{"compound": "trigonal Ga4Al2SbAs5", "space_group": "P3m1", "method": "PBEsol", "formation enthalpy [eV atom⁻¹]": -0.29}
{"compound": "trigonal PdCr2RuP4", "space_group": "P-3m1", "system": "(0001)-plane biaxial strain: -1.2%", "method": "PBE", "lattice parameter a [angstrom]": 3.305, "c [angstrom]": 11.51, "theoretical density [g/cm³]": 6.637, "average nearest-neighbour interatomic distance [angstrom]": 2.357, "shortest P–neighbor distance in the first coordination shell [angstrom]": 2.318, "d_max from P to its first coordination shell [angstrom]": 2.660}
{"compound": "tetragonal YPt2AlP", "space_group": "P4/nmm", "method": "SevenNet-0 (machine-learned potential)", "remark": "without LO-TO splitting", "ω_max(Γ) [cm-1]": 310}
{"compound": "orthorhombic InGaN2", "space_group": "Pmn21", "method": "PBE", "conduction-band effective mass [mₑ]": 0.05}
{"compound": "tetragonal Sr2ZrTiO6", "space_group": "P4/mmm", "system": "at p = 2 GPa", "method": "rigid-ion Morse (force field)", "volume per atom [Å3/atom]": 13.2}
{"compound": "LiLaVAs2", "space_group": "Pmmm", "system": "spins alternating (010) planes", "method": "PBEsol", "net spin moment [Bohr magnetons per atom]": 0.00}
{"compound": "monoclinic Pt3Ni4", "space_group": "C2/m", "system": "(010)-layered antiferromagnetic order", "method": "PBE", "net spin moment [Bohr magnetons per atom]": 0.00}
{"compound": "CoAl", "space_group": "R-3m", "system": "C2/m order", "method": "LDA", "density of electronic states g(E) within roughly 0.4 eV on either side of the Fermi level [states/eV per atom]": 0.916, "degree of spin polarisation around E_F [%]": -46.59, "maximum site-projected spin moment [μB]": 0.819}
{"compound": "rhombohedral V2MoCo9", "space_group": "R3m", "method": "PBE", "maximum site-projected spin moment [μB]": 0.030}
{"compound": "matlockite (PbFCl)", "system": "(001)-plane biaxial strain: +3%", "method": "WC", "harmonic average of the effective mass of holes over crystal directions [mₑ]": 1.379}
{"compound": "LaMn6CoO12", "space_group": "C2/m", "method": "PBE+U", "net spin moment [Bohr magnetons per atom]": 1.30}
{"compound": "In3GaTe2Se2", "space_group": "C2", "system": "+2.25% biaxial strain in the (010) plane", "method": "PBEsol", "lattice parameter a [angstrom]": 10.77, "b-axis length [angstrom]": 8.037, "c [angstrom]": 6.820, "theoretical density [g/cm³]": 6.007, "average nearest-neighbour interatomic distance [angstrom]": 2.738, "shortest Ga–neighbor distance in the first coordination shell [angstrom]": 2.455}